Simulation summary

We ran rMS-RPBEl on a cadmium substitutional on aluminum (3-fold site) in PdAl3 intermetallic (P21/m) (Cd doping level: 5.56%) and found that its density of states within about 0.4 eV of the Fermi level is 0.265 states/eV per atom.